formula	system	theory	remark	result
amorphous InGaZnO4 (a-InGaZnO4)	O atom (bonded to 4 Zn; to 1 Ga and 2 Zn without the defect; 3.58 Å from the defect) at an O vacancy (charge 0; the missing O was bonded to 2 Ga and 1 Zn; nearest metals Ga at 2.3 Å, Zn at 2.7 Å, Ga at 3.1 Å, Ga at 3.2 Å and Zn at 3.5 Å)	LAK on r2SCAN geometries	such values missed their lab check; a learned potential made the glass; includes a lasting rearrangement of the glass	¹⁷O quadrupolar coupling constant C_Q 3.67 MHz
amorphous 1:2:1 indium-gallium-zinc oxide	O atom (bonded to 1 In and 2 Ga at 1.83 to 2.06 Å), pristine, quenched model 1	LAK on r2SCAN geometries	such values missed their lab check; a learned potential made the glass	¹⁷O quadrupolar coupling constant C_Q 5.33 MHz
amorphous 2:2:1 indium-gallium-zinc oxide	O atom (bonded to 1 In and 2 Zn; 3.81 Å from the defect) at interstitial H (charge -1; as a hydroxyl; nearest metals Ga at 2.4 Å, In at 2.6 Å, In at 2.7 Å, In at 3.2 Å and In at 3.2 Å)	HSE06 on r2SCAN geometries	such values missed their lab check; a learned potential made the glass; metals trap two of the electrons, and in HSE06 such forms are almost never as stable as charge +1; includes a lasting rearrangement of the glass	¹⁷O quadrupolar coupling constant C_Q 4.28 MHz
a-InZnO (In:Zn = 1:3)	O atom (bonded to 2 In and 2 Zn at 1.93 to 2.25 Å), pristine, quenched model 1	r²SCAN	such values missed their lab check; a learned potential made the glass; the sign means little, as η is near 1	¹⁷O quadrupolar coupling constant C_Q -2.06 MHz; asymmetry ηQ of the quadrupole coupling tensor 0.96
amorphous 1:1:4 indium-gallium-zinc oxide	O atom (bonded to 1 Ga and 3 Zn; 2.90 Å from the defect) at interstitial H (charge -1; as a hydroxyl; nearest metals Zn at 2.5 Å, Zn at 2.6 Å, In at 2.7 Å, In at 2.8 Å and Zn at 2.9 Å)	HSE06 on r2SCAN geometries	such values missed their lab check; a learned potential made the glass; it may ionize in a larger cell; metals trap two of the electrons, and in HSE06 such forms are almost never as stable as charge +1	¹⁷O quadrupolar coupling constant C_Q 2.62 MHz
a-InGaO (In:Ga = 2:1)	O atom (bonded to 2 In and 1 Ga; 3.26 Å from the defect) at an O vacancy holding one H (charge +1; as H on metal; the missing O was bonded to 2 In and 1 Ga; nearest metals Ga at 1.9 Å, In at 2.0 Å, In at 2.1 Å, Ga at 3.4 Å and In at 3.6 Å)	r²SCAN	such values missed their lab check; a learned potential made the glass	¹⁷O quadrupolar coupling constant C_Q 6.01 MHz; asymmetry ηQ of the quadrupole coupling tensor 0.32
amorphous In-Ga-Zn oxide (In:Ga:Zn = 2:1:1)	O atom (bonded to 3 In and 1 Zn; 3.39 Å from the defect) at interstitial H (charge +1; as a hydroxyl; nearest metals Ga at 2.3 Å, Zn at 2.5 Å, In at 2.7 Å, Ga at 2.7 Å and Zn at 2.8 Å)	HSE06 on r2SCAN geometries	such values missed their lab check; a learned potential made the glass	¹⁷O quadrupolar coupling constant C_Q -1.53 MHz
amorphous Ga2O3 (a-Ga2O3)	O atom (neighbours Ga at 1.82 Å (which has 5 O), Ga at 1.84 Å (4 O), Ga at 1.89 Å (4 O); 3.07 Å from the defect) at an O vacancy (charge +2; the missing O was bonded to 3 Ga; nearest metals Ga at 2.2 Å, Ga at 2.4 Å, Ga at 2.7 Å, Ga at 3.4 Å and Ga at 3.5 Å)	r²SCAN	such values missed their lab check; a learned potential made the glass	¹⁷O quadrupolar coupling constant C_Q 4.98 MHz; asymmetry ηQ of the quadrupole coupling tensor 0.63
amorphous In-Ga-Zn oxide (In:Ga:Zn = 10:1:1)	O atom (bonded to 2 In and 1 Ga at 1.81 to 2.16 Å), defect-free, quenched sample 4	r2SCAN with semicore states	such values missed their lab check; a learned potential made the glass	¹⁷O quadrupolar coupling constant C_Q 4.12 MHz
amorphous 1:3:6 indium-gallium-zinc oxide	O atom (bonded to 1 Ga and 2 Zn; to 2 Ga and 1 Zn without the defect; 3.68 Å from the defect) at interstitial H (charge +1; as a hydroxyl; nearest metals Ga at 2.4 Å, Zn at 2.4 Å, Zn at 2.6 Å, Ga at 3.2 Å and Zn at 3.4 Å)	HSE06 on r2SCAN geometries	such values missed their lab check; a learned potential made the glass	¹⁷O quadrupolar coupling constant C_Q -3.06 MHz
a-InGaO (In:Ga = 3:1)	O atom (bonded to 3 In and 1 Ga at 1.98 to 2.25 Å), pristine, quenched model 3	r²SCAN	such values missed their lab check; a learned potential made the glass	¹⁷O quadrupolar coupling constant C_Q -2.49 MHz; asymmetry ηQ of the quadrupole coupling tensor 0.86
a-InGaO (In:Ga = 1:1)	O atom (bonded to 3 In and 1 Ga; 3.61 Å from the defect) at interstitial H (charge -1; as H on metal; nearest metals Ga at 1.6 Å, In at 1.8 Å, Ga at 3.3 Å, In at 3.3 Å and In at 3.5 Å)	LAK on r2SCAN geometries	such values missed their lab check; a learned potential made the glass; usually not the lowest form at this charge; includes a lasting rearrangement of the glass	¹⁷O quadrupolar coupling constant C_Q 3.21 MHz